With MACE-MPA-0 (machine-learned potential), we obtain for a neutral Sc-site vacancy (3-fold site) in hexagonal Ir3Sc5 (P63/mcm, hexagonal) (32-atom supercell, Sc-rich conditions) an E_f of 3.06 eV.